Simulation summary

With PBEsol ΔSCF on r2SCAN geometries, we obtain for a barium–aluminum defect pair (Ba<sub>Hf</sub>–Al<sub>Hf</sub>) in baddeleyite-type hafnium oxide (charge -3, atom: Ba with 8 O at 2.39 to 3.20 Å, part of the defect) (remark: such values missed their lab check, which had only other elements) a ΔE<sub>B</sub>(Ba 3d) relative to Ba_Hf (q = -2) of 0.12 eV.